Simulation summary

| Compound | Case | Functional | Remark | Lowest-energy removal cost among the sites examined, any ligands taken off the surface [eV] |
|---|---|---|---|---|
| Si(100)-(2×1), with one Cl on each dimer atom, after replacing 3.4 Cl per nm² by F | removal of one surface atom as SiF4(g), 1.18 nm² cell | rev-vdW-DF2//r²SCAN+rVV10 | not checked against measurements; an upper bound | 4.32 |
| clean Cu(110) surface after uptake of 5.6 H atoms/nm² | removal of one surface atom as CuH(g), A = 0.72 nm² per surface cell | rev-vdW-DF2//r²SCAN+rVV10 | not checked against measurements; an upper bound | 3.41 |
| H-covered bixbyite In<sub>2</sub>O<sub>3</sub>(111) (6.8 H/nm², initially bare) | removal of one surface atom as H2O(g), A = 1.78 nm² per surface cell | HSE06//r²SCAN+rVV10 | not checked against measurements; a rebuilt layer, which a real surface needn't reach; an upper bound; electrons probably enter the slab's conduction band, so it's sensitive to the cell and method; its electronic state is in doubt | 0.96 |
| rearranged form of amorphous HfO2 with F, after replacing 2.5 O per nm² by 2 F each | removal of one surface atom as HfF4(g), 1.20 nm² cell | rev-vdW-DF2//r²SCAN+rVV10 | not checked against measurements; a rebuilt layer, which a real surface needn't reach; an upper bound; one patch of a glass that a learned potential made; the slab may be too thin | 3.11 |
| clean Al(110) surface after uptake of 8.9 Br atoms/nm² | removal of one surface atom as AlBr3(g), A = 0.90 nm² per surface cell | RPBE//r²SCAN+rVV10 | not checked against measurements; a rebuilt layer, which a real surface needn't reach; an upper bound | 0.22 |
| clean Ru(0001) surface after uptake of 5.3 F atoms/nm² | removal of one surface atom as RuF4(g), A = 0.76 nm² per surface cell | rev-vdW-DF2//r²SCAN+rVV10 | not checked against measurements; an upper bound | 7.06 |
| H adsorbed on clean Ge(100)-p(2×2) with tilted dimers, 12.5 atoms/nm² | removal of one surface atom as GeH4(g), A = 1.28 nm² per surface cell | RPBE//r²SCAN+rVV10 | not checked against measurements; a rebuilt layer, which a real surface needn't reach; an upper bound | 0.38 |
| initially bare Si0.5Ge0.5(100), with buckled dimers (p(2×2)), after adsorbing 3.3 HF per nm² | removal of one surface atom as GeF4(g), 1.23 nm² cell | r²SCAN+rVV10 | not checked against measurements; an upper bound; one random arrangement of the alloy | 9.24 |